DFT results

ordered chalcopyrite SnZnP2; HSE06+D3; E_f: -0.2 eV per atom; vs expt.: formation enthalpy -86.6 kJ/mol